Calculated properties

* InGaZnO4 in the amorphous phase, O atom (bonded to 1 Ga and 2 Zn; 3.07 Å from the defect) at an O vacancy (charge 0; the missing O was bonded to 3 In and 1 Zn; nearest metals In at 1.7 Å, Zn at 1.7 Å, In at 2.3 Å, In at 2.6 Å and Ga at 3.6 Å): LAK on r²SCAN geometries (remark: such values missed their lab check; a learned potential made the glass) ¹⁷O NMR quadrupolar coupling parameter C_Q 4.90 MHz